Computed values

Formula; System; Theory; Remark; C_Q(¹¹⁵In) [MHz]
InGaZnO4 (amorphous, low density, 5.53 g/cm³); "In atom (bonded to 5 O; 3.28 Å from the defect) at an O vacancy holding two H (charge 0; as two H on metals; the missing O was bonded to 3 In and 1 Ga; nearest metals Ga at 1.9 Å, In at 2.3 Å, In at 2.4 Å, In at 2.8 Å and In at 3.6 Å)"; HSE06 on r2SCAN geometries; "such values missed their lab check, which had only other elements; a learned potential made the glass; includes a lasting rearrangement of the glass"; 178